Calculated properties

optB86b-vdW on r²SCAN geometries run on NNb (P-6m2, No. 187), diffusion of interstitial rhodium (remark: not checked against measurements) finished: migration barrier within the (001) plane = 2.09 eV, Em (3D) = 2.85 eV, solution energy at the highest saddle point, relative to bulk Rh = 12.03 eV
PBEsol on r²SCAN geometries run on CoSi2 (Fm-3m, No. 225), diffusion of interstitial beryllium (remark: not checked against measurements) finished: Em (3D) = 2.35 eV, solution energy at the highest saddle point, relative to bulk Be = 2.89 eV
r2SCAN run on NV (P-6m2, No. 187), bismuth diffusion by exchange with a vacancy, substituting for N, as a complex with a vacant N site (remark: not checked against measurements; a structure wasn't relaxed in its final electronic state; an upper bound; activation energies built on it missed their lab check) finished: Em (3D) = 4.32 eV, maximum saddle-point energy of the dopant-moving jumps, with the lowest dopant–vacancy pair as zero = 1.33 eV
HSE06 run on zinc-blende AlAs (F-43m), In migration by the vacancy mechanism, path: the lowest for long-range travel, on Al's site, paired with a vacancy of Al, charge -3 (remark: not checked against measurements) finished: Em = 1.94 eV
PBEsol on r²SCAN geometries run on IrSi (Pnma, No. 62), beryllium diffusion by exchange with a vacancy, replacing silicon, paired with a silicon vacancy, b the shortest and c the longest axis (remark: not checked against measurements; activation energies built on it missed their lab check) finished: migration energy along [010] = 0.81 eV, upper bound on the migration barrier for three-dimensional diffusion = 1.53 eV, maximum saddle-point energy of the dopant-moving jumps, with the lowest dopant–vacancy pair as zero = 0.77 eV
RPBE run on diffusion of the interstitial C in bulk MnP-type NiSi (remark: not checked against measurements) finished: migration energy barrier = 0.89 eV
RPBE on r²SCAN geometries run on NiSi2 (Fm-3m, No. 225), chromium diffusion by exchange with a vacancy, substituting for Ni, as a complex with a vacant Ni site (remark: not checked against measurements; activation energies built on it missed their lab check) finished: Em (3D) = 3.00 eV, maximum saddle-point energy of the dopant-moving jumps, with the lowest dopant–vacancy pair as zero = 3.00 eV
HSE06 on r²SCAN geometries run on B2Ta (P6/mmm, No. 191), diffusion of interstitial silver (remark: not checked against measurements; a hybrid on so coarse a k-mesh is unreliable in a metal) finished: migration barrier within the (001) plane = 3.61 eV